[r²SCAN+rVV10] B20 cobalt monosilicide: calculated band gap = 0.00 eV
[DFT-HSE06] Ca₃Ag₇Zn₂ (R3̄m) (remark: doubtful: it includes the strain energy of another functional's geometry): energy of formation = -0.22 eV/atom
[HISS+SOC] HgTl₄S₂(1 0 0) (P1̄), 15.5 Å film (remark: doubtful: it includes the strain energy of another functional's geometry): surface energy = 0.15 J/m2
[MACE-MPA-0 (machine-learned potential)] YPdAs₂(1 0 0) (P4/nmm), 12.0 Å film (remark: doubtful: the cells may differ in a second way, such as a distortion that only some of them made, so their differences needn't come from the stated change): surface energy = 0.97 J/m2
[DFT-HSE06] ZrSn₂Se₆, sheet: ionization energy = 6.73 eV
[DFT-HSE06] FeAl₆ (Cmcm), Pt_{Fe} defect, 1 in 4: density of states within about 0.4 eV of the Fermi level = 0.267 states/eV per atom
[rev-vdW-DF2] CuPd₆AuSn₄ (P3̄m1) (remark: doubtful: it includes the strain energy of another functional's geometry): energy of formation = -0.21 eV/atom
[DFT-r2SCAN] lead(IV) oxide (Pnma), W_{Pb} defect, 1 in 8: lattice constant a = 8.220 Å, lattice constant b = 3.574 Å, lattice constant c = 5.670 Å, mean distance from the doped site to its 7 nearest neighbours = 2.116 Å, change in volume per atom = 3.454 %
[DFT-PBEsol] CsTlCu₂Cl₄(1 0 0) (I222), 11.1 Å film: ionization energy = 5.32 eV
[DFT-r2SCAN] Nb2VAu2 (I4/mmm), (001) surface, 15.2 Å film: density of states within about 0.2 eV of the Fermi level = 0.782 states/eV per atom
[BEEF-vdW] IrNiSn4 (P4/mmm), (101) surface, 10.9 Å film: calculated band gap = 0.00 eV
[HISS] La3AuAl3Si2 (P-62m): calculated band gap = 0.00 eV
[DFT-PBEsol] zinc-blende aluminum arsenide (F4̄3m), Cu_{Al} defect, 1 in 16: substitution energy = 2.39 eV
[r²SCAN+D3(BJ)] AsS₂ (C2): hole mass (harmonic mean over directions) = 0.619 m_e
[PET-OMat-S (machine-learned potential)] ordered Mg₀.₂₅Cd₀.₅Hg₀.₂₅S (I4̄2m), P_{S} defect, 1 in 16: substitution energy = 1.98 eV
[DFT-r2SCAN] Au9CuIn2 (P4/mmm), Pt substituting for Au (site 3 of 4), 1 in 18 (remark: doubtful): substitution energy = -0.45 eV